Computed values

β-Ga2O3, defect pair of an indium atom occupying a gallium lattice site and a zinc atom occupying a gallium lattice site, charge 0, spin 1/2, on the Ga site with 4 O at a mean 1.84 Å and the Ga site with 6 O at a mean 2.00 Å, about Cs symmetry, nucleus: O with 1 Zn at 2.02 Å and 2 Ga at 2.05 Å, with the most spin by DD-PBE0 on HSE06 geometries => ¹⁷O isotropic hyperfine coupling constant -52.8 MHz, ¹⁷O dipolar hyperfine coupling T (A∥ = a_iso + 2T) -130 MHz, C_Q(¹⁷O) -13.9 MHz, spin density integrated over the atom's Voronoi cell 0.880 electrons
monoclinic ZrO2 (space group P21/c), Ni on Zr's site, charge -2, spin 1, about C1 symmetry, nucleus: O with 3 Zr at 2.10 to 2.22 Å and 1 Ni at 2.27 Å, 2.27 Å from the atom with the most spin by PBEsol on HSE06 geometries => ¹⁷O isotropic hyperfine coupling constant -12.0 MHz, ¹⁷O dipolar hyperfine coupling T (A∥ = a_iso + 2T) -3.99 MHz, C_Q(¹⁷O) -0.86 MHz, spin density integrated over the atom's Voronoi cell 0.043 electrons
theta-Al2O3, defect pair of a gallium atom occupying an aluminum lattice site and an oxygen-site vacancy, charge +1, spin 1/2, on the Al site with 4 O at a mean 1.77 Å and the O site with 3 Al at a mean 1.83 Å, about Cs symmetry, nucleus: O with 2 Al at 1.75 to 1.87 Å and 1 Ga at 1.83 Å, 1.83 Å from the atom with the most spin, mean of 2 alike by r²SCAN on HSE06 geometries (remark: this charge is never the stable one; in a test radical the isotropic part was over 25% off the all-electron value) => ¹⁷O isotropic hyperfine coupling constant -38.0 MHz, ¹⁷O dipolar hyperfine coupling T (A∥ = a_iso + 2T) -11.7 MHz
HfO2 (space group Pca21, #29), defect pair of a strontium atom occupying a hafnium lattice site and a strontium atom occupying a hafnium lattice site, charge 0, spin 1, about C1 symmetry, nucleus: O with 2 Hf at 2.02 to 2.07 Å, 1 O at 2.23 Å and 1 Sr at 2.57 Å, 3.14 Å from the atom with the most spin by DD-PBE0 on HSE06 geometries (remark: the electron may be partly the host's own) => ¹⁷O isotropic hyperfine coupling constant -23.9 MHz, ¹⁷O dipolar hyperfine coupling T (A∥ = a_iso + 2T) -40.2 MHz, C_Q(¹⁷O) -8.54 MHz, spin density integrated over the atom's Voronoi cell 0.505 electrons
MgO (space group Fm-3m), Sc on Mg's site next to Ti on Mg's site, charge +1, spin 1, about C2v symmetry, nucleus: O with 6 Mg at 2.08 to 2.11 Å, 4.7 Å from the atom with the most spin, mean of 2 alike by DD-PBE0 on HSE06 geometries => ¹⁷O isotropic hyperfine coupling constant -0.40 MHz, ¹⁷O dipolar hyperfine coupling T (A∥ = a_iso + 2T) -0.14 MHz, C_Q(¹⁷O) 0.19 MHz, spin density integrated over the atom's Voronoi cell 0.001 electrons
low quartz (SiO2), technetium atom occupying a silicon lattice site, charge -1, spin 2, about C2 symmetry, nucleus: O with 2 Si at 1.61 to 1.63 Å, 4.24 Å from the atom with the most spin, mean of 2 alike by r²SCAN on HSE06 geometries (remark: in a test radical the isotropic part was over 25% off the all-electron value) => ¹⁷O isotropic hyperfine coupling constant -0.85 MHz, ¹⁷O dipolar hyperfine coupling T (A∥ = a_iso + 2T) -0.36 MHz
rutile TiO2, cobalt atom occupying a titanium lattice site, charge +2, spin 3/2, about Cs symmetry, nucleus: O with 3 Ti at 1.94 to 1.97 Å, 3.31 Å from the atom with the most spin, mean of 2 alike by DD-PBE0 on HSE06 geometries (remark: a lower, rearranged state exists) => ¹⁷O isotropic hyperfine coupling constant -0.94 MHz, ¹⁷O dipolar hyperfine coupling T (A∥ = a_iso + 2T) -1.27 MHz, C_Q(¹⁷O) 1.43 MHz, spin density integrated over the atom's Voronoi cell 0.020 electrons
C-type Y2O3, titanium atom occupying an yttrium lattice site, charge +2, spin 1/2, on the Y site with 6 O at a mean 2.28 Å, about C1 symmetry, nucleus: O with 1 Ti at 1.96 Å and 3 Y at 2.39 to 2.53 Å, 2.94 Å from the atom with the most spin by PBEsol on HSE06 geometries => ¹⁷O isotropic hyperfine coupling constant -2.51 MHz, ¹⁷O dipolar hyperfine coupling T (A∥ = a_iso + 2T) -8.85 MHz, C_Q(¹⁷O) -0.63 MHz, spin density integrated over the atom's Voronoi cell 0.058 electrons
A-type La2O3, defect pair of a nitrogen atom occupying an oxygen lattice site and hydrogen in an interstitial position, charge +1, spin 1/2, on the O site with 6 La at a mean 2.73 Å, about C1 symmetry, nucleus: O with 4 La at 2.39 to 2.49 Å and 1 H at 2.41 Å, 3.02 Å from the atom with the most spin by DD-PBE0 on HSE06 geometries (remark: this charge is never the stable one) => ¹⁷O isotropic hyperfine coupling constant -4.37 MHz, ¹⁷O dipolar hyperfine coupling T (A∥ = a_iso + 2T) -5.18 MHz, C_Q(¹⁷O) -1.04 MHz, spin density integrated over the atom's Voronoi cell 0.029 electrons